According to optB88-vdW//rev-vdW-DF2, the reaction IrH(PF3)4* → Ir(PF3)4* + H* on Ir(111) precovered with 5.0 O per nm² (1.61 nm² cell) (remark: the same calculation in rev-vdW-DF2 missed its lab check on clean surfaces' barriers; the saddle is mainly another motion than the bond's breaking) has a reaction barrier measured from the adsorbed reactant of 0.54 eV.